Calculations on Ga4N2PAs (space group Cm) with HSE06 hybrid DFT yield a calculated energy gap of 0.00 eV.

With GW (G₀W₀@r2SCAN), we obtain for Sr2In2Se5 (space group Ima2) a calculated energy gap of 0.98 eV.

With HSE06+D3(BJ), we obtain for V2Se (space group P4/nmm) (+2.4% uniaxial strain along [001], other dimensions held) a calculated energy gap of 0.00 eV.

With HSEsol, we obtain for C3H12GaN (space group R3m) (at 4 GPa) a calculated energy gap of 6.51 eV.

Calculations on the potassium lithium molybdenum oxide K2Li2MoO4 (space group C2/m) with HSE06 hybrid DFT yield a calculated energy gap of 1.31 eV.

With r2SCAN meta-GGA, we obtain for the barium cadmium oxide Ba4CdO5 (space group I4/m) (on the lattice of Ba4SrO5) a calculated energy gap of 2.39 eV.

With r2SCAN meta-GGA, we obtain for Nb4Al intermetallic (space group Fmmm) (+1.5% uniaxial strain along [001]) a calculated energy gap of 0.00 eV.

Calculations on SnSi4O9 (space group C2) with HISS yield a calculated energy gap of 4.87 eV.

Calculations on GaNbO4 (space group Pnc2) with DD-r2SCANH yield a calculated energy gap of 5.16 eV.

Calculations on Nb3Mn5Co3Ga intermetallic (space group P3m1) with DFT (PBEsol) yield a calculated energy gap of 0.00 eV.

Calculations on Hg2Mg6S7Se (space group P3m1) with DFT (PBEsol) yield a calculated energy gap of 1.10 eV.

Calculations on the rubidium potassium copper antimonide RbK2Cu3Sb2 (space group R-3m) with mBJ yield a calculated energy gap of 1.71 eV.